When a vacant Al site paired with a Mg-for-Al substitution (Va_Al–Mg_Al) in wurtzite AlN in P6_3mc (charge 0, spin 1, about Cs symmetry, nucleus: Al with 4 N at 1.87 to 1.88 Å, 3.81 Å from the atom with the most spin, mean of 2 alike) is calculated with r²SCAN on HSE06 geometries (remark: the ground state is unsure; may be spin-contaminated), the quadrupole coupling eQVzz/h of ²⁷Al is 3.05 MHz and the net spin on the atom (in its Voronoi cell) is -0.001 electrons.

When a Mg-for-Ga substitution paired with a Fe-for-Ga substitution (Mg_Ga–Fe_Ga) in monoclinic Ga2O3 (charge +1, spin 3/2, on the Ga site with 6 O at a mean 2.00 Å and the Ga site with 6 O at a mean 2.00 Å, about C1 symmetry, nucleus: O with 1 Fe at 1.91 Å, 2 Ga at 1.91 to 2.07 Å and 1 Mg at 2.20 Å, 1.91 Å from the atom with the most spin) is calculated with PBEsol on HSE06 geometries (remark: the ground state is unsure), the isotropic ¹⁷O hyperfine coupling a is -1.75 MHz, the axial ¹⁷O hyperfine coupling b (A∥ = a + 2b) is 2.92 MHz, the quadrupole coupling eQVzz/h of ¹⁷O is -4.99 MHz and the net spin on the atom (in its Voronoi cell) is 0.046 electrons.